r²SCAN gives a Ga atom (bonded to 5 O; to 4 O without the defect; 3.64 Å from the defect) at an O vacancy holding one H (charge +1; as H on metal; the missing O was bonded to 2 In, 1 Ga and 1 Zn; nearest metals Ga at 2.1 Å, In at 2.2 Å, Zn at 2.3 Å, In at 2.9 Å and Ga at 3.5 Å) in amorphous 2:3:1 indium-gallium-zinc oxide (remark: such values missed their lab check; a learned potential made the glass; the sign means little, as η is near 1) a quadrupole coupling C_Q of ⁷¹Ga of 10.3 MHz and a field-gradient asymmetry η of 0.96.
LAK on r²SCAN geometries gives a Ga atom (bonded to 4 O; 3.88 Å from the defect) at an O vacancy holding one H (charge +1; as H on metal; the missing O was bonded to 1 In and 2 Ga; nearest metals Ga at 1.8 Å, In at 2.3 Å, Ga at 3.0 Å, Ga at 3.6 Å and Ga at 3.7 Å) in amorphous In-Ga oxide (In:Ga = 1:5) (remark: such values missed their lab check; a learned potential made the glass; includes a lasting rearrangement of the glass; the sign means little, as η is near 1) a quadrupole coupling C_Q of ⁷¹Ga of 17.2 MHz.
r²SCAN with semicore states predicts that a Ga atom (bonded to 4 O at 1.83 to 1.91 Å) (the lower in coupling of 2 such) in amorphous In-Ga-O with In:Ga = 1:2 (defect-free, melt-quenched sample 3) (remark: such values missed their lab check; a learned potential made the glass) has a quadrupole coupling C_Q of ⁷¹Ga of 19.7 MHz.
LAK on r²SCAN geometries predicts that a Ga atom (bonded to 4 O at 1.83 to 1.89 Å) (the higher in coupling of 2 such) in amorphous Ga-Zn oxide (Ga:Zn = 1:2) (defect-free, quenched sample 5) (remark: such values missed their lab check; a learned potential made the glass) has a quadrupole coupling C_Q of ⁷¹Ga of 14.2 MHz.
HSE06 on r²SCAN geometries gives a Ga atom (bonded to 4 O; 2.95 Å from the defect) (the higher in coupling of 2 such) at an O vacancy (charge +2; the missing O was bonded to 1 In and 2 Ga; nearest metals Ga at 1.7 Å, In at 2.3 Å, Ga at 2.9 Å, Ga at 3.0 Å and In at 3.5 Å) in amorphous 3:2:1 indium-gallium-zinc oxide (remark: such values missed their lab check; a learned potential made the glass) a quadrupole coupling C_Q of ⁷¹Ga of 20.9 MHz.
LAK on r²SCAN geometries predicts that a Ga atom (bonded to 4 O; 2.81 Å from the defect) at interstitial H (charge -1; as H on metal; nearest metals Zn at 1.6 Å, Zn at 1.7 Å, Ga at 2.8 Å, Ga at 3.3 Å and Zn at 3.4 Å) in amorphous Ga-Zn-O with Ga:Zn = 1:1 (remark: such values missed their lab check; a learned potential made the glass; usually not the lowest form at this charge; includes a lasting rearrangement of the glass) has a quadrupole coupling C_Q of ⁷¹Ga of -11.0 MHz.
r²SCAN with semicore states predicts that a Ga atom (bonded to 6 O at 1.91 to 2.10 Å) in amorphous Ga-Zn oxide (Ga:Zn = 5:1) (defect-free, quenched sample 3) (remark: such values missed their lab check; a learned potential made the glass) has a quadrupole coupling C_Q of ⁷¹Ga of 17.6 MHz.
r²SCAN with semicore states gives a Ga atom (bonded to 4 O at 1.80 to 1.89 Å) (the higher in coupling of 2 such) in amorphous Ga-Zn-O with Ga:Zn = 2:1 (defect-free, melt-quenched sample 3) (remark: such values missed their lab check; a learned potential made the glass) a quadrupole coupling C_Q of ⁷¹Ga of -17.7 MHz.
HSE06 on r²SCAN geometries gives a Ga atom (bonded to 4 O; 3.91 Å from the defect) at an O vacancy holding one H (charge -1; as H on metal; the missing O was bonded to 3 Ga; nearest metals Ga at 1.7 Å, Ga at 1.7 Å, Ga at 2.0 Å, Ga at 3.3 Å and Ga at 3.3 Å) in amorphous Ga2O3 (remark: such values missed their lab check; a learned potential made the glass; metals trap two of the electrons; the sign means little, as η is near 1) a quadrupole coupling C_Q of ⁷¹Ga of 14.8 MHz.
HSE06 on r²SCAN geometries predicts that a Ga atom (neighbours O at 1.78, 1.86 and 1.89 Å; H at 1.53 Å; nearest metal Zn at 3.21 Å; 1.53 Å from the defect) at an O vacancy holding one H (charge -1; as H on metal; the missing O was bonded to 3 Ga; nearest metals Ga at 1.6 Å, Ga at 1.7 Å, Ga at 2.1 Å, Ga at 3.4 Å and Ga at 3.5 Å) in amorphous 1:4:1 indium-gallium-zinc oxide (remark: such values missed their lab check; a learned potential made the glass; metals trap two of the electrons, and in HSE06 such forms are almost never as stable as charge +1) has a quadrupole coupling C_Q of ⁷¹Ga of -28.9 MHz and a field-gradient asymmetry η of 0.67.
r²SCAN with semicore states gives a Ga atom (bonded to 5 O at 1.83 to 2.13 Å) in amorphous In-Ga oxide (In:Ga = 1:1) (defect-free, quenched sample 6) (remark: such values missed their lab check; a learned potential made the glass) a quadrupole coupling C_Q of ⁷¹Ga of -14.2 MHz.
LAK on r²SCAN geometries predicts that a Ga atom (bonded to 4 O; 3.53 Å from the defect) at interstitial H (charge +1; as a hydroxyl; nearest metals Ga at 2.4 Å, Zn at 2.6 Å, Ga at 2.7 Å, Ga at 3.3 Å and In at 3.4 Å) in amorphous 1:2:1 indium-gallium-zinc oxide (remark: such values missed their lab check; a learned potential made the glass) has a quadrupole coupling C_Q of ⁷¹Ga of 12.7 MHz.